DFT results

- Ge3HfSi2N8 (C2): LAK (remark: doubtful) orientationally averaged effective hole mass (harmonic average) 1.605 m₀